When an In atom (bonded to 5 O; 3.88 Å from the defect) at an O vacancy with one H 4.1 Å away (charge -1; as H on metal; the missing O was bonded to 1 In and 3 Zn; the metals nearest to the vacant site are In at 1.4 Å, Zn at 1.8 Å, Zn at 2.1 Å, Zn at 2.7 Å and Zn at 3.3 Å) in amorphous In-Zn-O with In:Zn = 1:3 is calculated with DFT-r2SCAN (remark: such values missed their lab check, which had only other elements; a learned potential made the glass; it may ionize in a larger cell; metals trap two of the electrons, and in HSE06 such forms are almost never as stable as charge +1), the indium-115 quadrupolar coupling C_Q is -220 MHz and the asymmetry η_Q of the quadrupole coupling tensor is 0.77.